DFT results

At the DFT-PBEsol level, the point defect B(Ga) in ordered Ga0.5Al1.5NP in P3m1, #156 (1 in 4) (remark: doubtful: the cell isn't fully relaxed) shows a substitution energy of -0.5 eV.